DFT results

Compound & Space group & Functional & Result & measured \\
\hline
Mo3Te4 & R-3 & DFT (r2SCAN) & mean linear thermal expansion (100 K) 7.2 ppm/K; mean linear thermal expansion (200 K) 8.6 ppm/K; mean linear thermal expansion (300 K) 8.9 ppm/K; mean linear thermal expansion (400 K) 8.9 ppm/K; mean linear thermal expansion (500 K) 8.9 ppm/K; mean linear thermal expansion (700 K) 8.7 ppm/K & - \\
L21 Fe2MnSi & - & DFT (r2SCAN) & mean linear thermal expansion (1000 K) 11.2 ppm/K; mean linear thermal expansion (1300 K) 11.5 ppm/K & - \\
Nb3Al2N & P4132 & DFT (r2SCAN) & mean linear thermal expansion (1000 K) 7.9 ppm/K; mean linear thermal expansion (1300 K) 8.0 ppm/K & - \\
CoRu3 & P-6m2 & DFT (r2SCAN) & mean linear thermal expansion (1000 K) 9.4 ppm/K; mean linear thermal expansion (1300 K) 9.6 ppm/K & - \\
Ba2ZrTiO6 & Fm-3m & DFT (r2SCAN) & mean linear thermal expansion (1000 K) 12.7 ppm/K; mean linear thermal expansion (1300 K) 12.8 ppm/K & - \\
rock-salt CrN & - & DFT (r2SCAN) & mean linear thermal expansion (100 K) 1.3 ppm/K; mean linear thermal expansion (200 K) 4.1 ppm/K; mean linear thermal expansion (300 K) 5.8 ppm/K; mean linear thermal expansion (400 K) 6.7 ppm/K; mean linear thermal expansion (500 K) 7.2 ppm/K; mean linear thermal expansion (700 K) 7.7 ppm/K & CrN (Fm-3m): linear thermal expansion coefficient 9.4 10⁻⁶/K (film, arc evaporation PVD coating) \\
MoB & I41/amd & DFT (r2SCAN) & mean linear thermal expansion (100 K) 2.1 ppm/K; mean linear thermal expansion (200 K) 4.3 ppm/K; mean linear thermal expansion (300 K) 5.5 ppm/K; mean linear thermal expansion (400 K) 6.2 ppm/K; mean linear thermal expansion (500 K) 6.6 ppm/K; mean linear thermal expansion (700 K) 7.0 ppm/K & - \\
Nb4O5 & P42/nmc & DFT (r2SCAN) & mean linear thermal expansion (100 K) 1.7 ppm/K; mean linear thermal expansion (200 K) 4.2 ppm/K; mean linear thermal expansion (300 K) 5.5 ppm/K; mean linear thermal expansion (400 K) 6.2 ppm/K; mean linear thermal expansion (500 K) 6.5 ppm/K; mean linear thermal expansion (700 K) 6.9 ppm/K & - \\
anti-CdI2-type Ti2O & - & DFT (r2SCAN) & mean linear thermal expansion (100 K) 2.5 ppm/K; mean linear thermal expansion (200 K) 6.1 ppm/K; mean linear thermal expansion (300 K) 7.7 ppm/K; mean linear thermal expansion (400 K) 8.4 ppm/K; mean linear thermal expansion (500 K) 8.8 ppm/K; mean linear thermal expansion (700 K) 9.2 ppm/K & - \\
2H-NbSe2 & - & r2SCAN+rVV10 & mean linear thermal expansion (1000 K) 8.6 ppm/K; mean linear thermal expansion (1300 K) 8.4 ppm/K & - \\
YNi5 & P6/mmm & DFT (r2SCAN) & mean linear thermal expansion (100 K) 6.3 ppm/K; mean linear thermal expansion (200 K) 9.7 ppm/K; mean linear thermal expansion (300 K) 10.7 ppm/K; mean linear thermal expansion (400 K) 11.1 ppm/K; mean linear thermal expansion (500 K) 11.3 ppm/K; mean linear thermal expansion (700 K) 11.6 ppm/K & - \\
body-centered cubic V & - & DFT (r2SCAN) & mean linear thermal expansion (100 K) 5.0 ppm/K; mean linear thermal expansion (200 K) 7.7 ppm/K; mean linear thermal expansion (300 K) 8.5 ppm/K; mean linear thermal expansion (400 K) 8.8 ppm/K; mean linear thermal expansion (500 K) 9.1 ppm/K; mean linear thermal expansion (700 K) 9.4 ppm/K & linear thermal expansion coefficient 8.3 10⁻⁶/K (bcc, 296 to 373 K) \\
CrB-type CaSi & Cmcm & DFT (r2SCAN) & mean linear thermal expansion (1000 K) 14.1 ppm/K & - \\
MgZn3O4 & Cm & DFT (r2SCAN) & mean linear thermal expansion (200 K) 2.5 ppm/K; mean linear thermal expansion (300 K) 4.3 ppm/K; mean linear thermal expansion (400 K) 5.3 ppm/K; mean linear thermal expansion (500 K) 5.8 ppm/K; mean linear thermal expansion (700 K) 6.3 ppm/K; mean linear thermal expansion (1000 K) 6.6 ppm/K & - \\
Li4TaNb3O12 & R3 & DFT (r2SCAN) & mean linear thermal expansion (200 K) 9.7 ppm/K; mean linear thermal expansion (300 K) 12.2 ppm/K; mean linear thermal expansion (400 K) 13.3 ppm/K; mean linear thermal expansion (500 K) 13.9 ppm/K; mean linear thermal expansion (700 K) 14.5 ppm/K; mean linear thermal expansion (1000 K) 14.8 ppm/K & - \\
BeP2 & C2/c & DFT (r2SCAN) & mean linear thermal expansion (100 K) 0.7 ppm/K; mean linear thermal expansion (200 K) 3.2 ppm/K; mean linear thermal expansion (300 K) 5.1 ppm/K; mean linear thermal expansion (400 K) 6.2 ppm/K; mean linear thermal expansion (500 K) 6.8 ppm/K; mean linear thermal expansion (700 K) 7.4 ppm/K & - \\
tetragonal CrB & - & DFT (r2SCAN) & mean linear thermal expansion (1000 K) 9.9 ppm/K; mean linear thermal expansion (1300 K) 10.4 ppm/K & - \\
Si & - & DFT (r2SCAN) & mean linear thermal expansion (1000 K) 4.3 ppm/K; mean linear thermal expansion (1300 K) 4.3 ppm/K & - \\
TaGe2 & P6222 & DFT (r2SCAN) & mean linear thermal expansion (100 K) 6.5 ppm/K; mean linear thermal expansion (200 K) 8.9 ppm/K; mean linear thermal expansion (300 K) 9.5 ppm/K; mean linear thermal expansion (400 K) 9.8 ppm/K; mean linear thermal expansion (500 K) 9.9 ppm/K; mean linear thermal expansion (700 K) 10.0 ppm/K & - \\
M-type GdTaO4 & - & DFT (r2SCAN) & mean linear thermal expansion (100 K) 4.4 ppm/K; mean linear thermal expansion (200 K) 7.1 ppm/K; mean linear thermal expansion (300 K) 8.3 ppm/K; mean linear thermal expansion (400 K) 8.9 ppm/K; mean linear thermal expansion (500 K) 9.3 ppm/K; mean linear thermal expansion (700 K) 9.6 ppm/K & - \\
Ca2Zr7O16 & R-3 & DFT (r2SCAN) & mean linear thermal expansion (1000 K) 9.8 ppm/K; mean linear thermal expansion (1300 K) 9.9 ppm/K & - \\
In3AlN4 & Cm & DFT (r2SCAN) & mean linear thermal expansion (200 K) 2.5 ppm/K; mean linear thermal expansion (300 K) 4.0 ppm/K; mean linear thermal expansion (400 K) 4.8 ppm/K; mean linear thermal expansion (500 K) 5.2 ppm/K; mean linear thermal expansion (700 K) 5.7 ppm/K; mean linear thermal expansion (1000 K) 5.9 ppm/K & - \\
FeB-type MnB & - & DFT (r2SCAN) & mean linear thermal expansion (1000 K) 9.8 ppm/K; mean linear thermal expansion (1300 K) 10.0 ppm/K & - \\
orthorhombic-I HfO2 & - & DFT (r2SCAN) & mean linear thermal expansion (100 K) 2.2 ppm/K; mean linear thermal expansion (200 K) 4.5 ppm/K; mean linear thermal expansion (300 K) 5.7 ppm/K; mean linear thermal expansion (400 K) 6.4 ppm/K; mean linear thermal expansion (500 K) 6.8 ppm/K; mean linear thermal expansion (700 K) 7.1 ppm/K & HfO2 (phase not stated): linear thermal expansion coefficient 6.5 10⁻⁶/K (technical insulator ceramic) \\